DFT results

Task: estimate the GGA-PBE result for a 2D slab of ReMoS$_2$Se$_2$ (+0.5% in-plane biaxial strain).
Answer: mean nearest-neighbour (NN) spacing 2.439 Å, height difference Δz between the highest and lowest atoms 3.402 Å, shortest Re–neighbor distance in the first coordination shell 2.373 Å and first-shell Re bond distance (max.) 2.551 Å